First-principles data

Te₄O₉(0001) (R-3, no. 148)
functional: r²SCAN+rVV10
semilocal electron affinity: 4.06 eV
semilocal ionisation energy: 6.90 eV